Simulation summary

* bimolecular gas-phase abstraction step SiCl₃ + SiH₂Cl₂ → SiCl₄ + SiH₂Cl: PBE0-D3(BJ)//ωB97X-D3(BJ) (remark: the same calculation in ωB97M-V missed its lab check on activation energies) activation enthalpy at 298 K (from separated reactants, doublet path) 58.6 kJ/mol
* otherwise H-passivated Si(001)-(2×1) surface, band of the Si-Cl stretch of Cl bonded to Si (mixed with the antisymmetric Si-C stretch of C bonded to four Si; skeletal bend at C bonded to four Si; the higher in wavenumber of 2 such; one mode per cell) at the reacting site after the step SiH2Cl2(g) → SiH2Cl* + Cl* (at the two atoms of one dimer (bare Si and bare C)), computational cell 2.4 nm² in area: DFT-PBEsol (remark: not checked against measurements; the product may have lower forms) infrared intensity (per cell, field normal to the surface) 28 km/mol